{"compound": "kukharenkoite-(La) (Ba2La(CO3)3F)", "method": "r2SCAN", "VB1–VB2 splitting [eV]": 0.18}
{"compound": "lanthanum hafnium selenide La2HfSe5", "space_group": "Pnma, No. 62", "method": "r2SCAN", "VB1–VB2 splitting [eV]": 0.21}
{"compound": "TlSmGeS4", "space_group": "P21/m, No. 11", "method": "r2SCAN+rVV10", "VB1–VB2 splitting [eV]": 0.00}
{"compound": "Fr2ErAgBr6", "space_group": "Fm-3m", "method": "r2SCAN+rVV10", "VB1–VB2 splitting [eV]": 0.00}
{"compound": "LuZnPO", "space_group": "R-3m, No. 166", "method": "r2SCAN", "VB1–VB2 splitting [eV]": 0.00}
{"compound": "FrYCdS3", "space_group": "Cmcm", "method": "r2SCAN+rVV10", "VB1–VB2 splitting [eV]": 0.00}
{"compound": "Y6O5F8", "space_group": "P21/c, No. 14", "method": "r2SCAN", "VB1–VB2 splitting [eV]": 0.00}
{"compound": "Na6PbO5", "space_group": "I4mm", "method": "r2SCAN", "VB1–VB2 splitting [eV]": 0.09}
{"compound": "Fr2Li3GaO4", "space_group": "Ibam", "method": "r2SCAN", "VB1–VB2 splitting [eV]": 0.00}
{"compound": "NaLi3Pb2O6", "space_group": "C2/m", "method": "r2SCAN", "VB1–VB2 splitting [eV]": 0.00}
{"compound": "CuPH2Se4", "space_group": "P1, No. 1", "method": "r2SCAN", "VB1–VB2 splitting [eV]": 0.02}
{"compound": "CsAg2Br2F", "space_group": "P21/m, No. 11", "method": "r2SCAN+rVV10", "VB1–VB2 splitting [eV]": 0.25}